First-principles data

PBEsol+DMFT at 600 K, paramagnetic run on La4Nb6O19 (space group I23), double counting: following, bands: pbesol, kelvin: 600 finished: paramagnet's gap by DMFT = 0.0 eV, mass enhancement by DMFT = 1.32, electronic heat capacity coefficient γ by DMFT, per formula unit = 33.5 mJ/(mol K²), paramagnet's largest lasting local moment along one axis by DMFT = 0.22 μB, largest instantaneous local moment along one axis by DMFT = 1.42 μB
r2SCAN+U run on Bi3FeO6 (space group Cmc21), (110) surface finished: surface energy = 0.33 J/m2
r2SCAN+U run on Cu5FeO13Sc6 (space group P-6m2) finished: shear modulus = 49 GPa
r2SCAN+U run on Co3Li10Ni7O20 (space group C2/m) finished: computed least direct gap = 0.41 eV
DFT-r2SCAN run on BeGa2SiN4 (space group Pc) finished: energy of formation = -0.96 eV/atom
r2SCAN+rVV10 run on Cu2NiWS6 (space group P1) finished: density = 4.50 g/cm³, energy above competing phases = 106 meV/atom, cohesive energy = 4.43 eV/atom
DFT-r2SCAN run on NiO (space group P63/mmc) finished: shear modulus = 93 GPa, Young's modulus = 244 GPa; vs experiment: NiO (Fm-3m): shear modulus 84 GPa (298 K, fully dense), Young's modulus 220 GPa (298 K, fully dense)
r2SCAN+rVV10 run on Bi2Ge2Mg (space group I4/mmm) finished: net moment = 0.00 μB/atom
a learned potential, on a structure that the potential relaxed and DFT didn't run on BeCSr (space group P42/mmc) finished: volume by a learned potential, on a structure that it relaxed and DFT didn't = 16.78 Å³ per atom, formation energy by a learned potential, on a structure that it relaxed and DFT didn't = 0.190 eV per atom, energy above rivals by a learned potential, on a structure that it relaxed and DFT didn't = 410 meV per atom
DFT-PBEsol run on TiNb2Co4Zn (space group P4/mmm) finished: energy of formation = -0.19 eV/atom
DFT-r2SCAN run on BaCa2F4HMnP (space group R-3m) finished: gain of a spin spiral over the lowest collinear order = 6.8 meV per magnetic atom, period of the spin spiral = 11 Å, angle from collinear of the spiral's nearest spins that turn = 69 °, twist of the spin spiral = 339 ° per nm
DFT-r2SCAN run on Pd9TiV2 (space group P-3m1) finished: computed band gap = 0.00 eV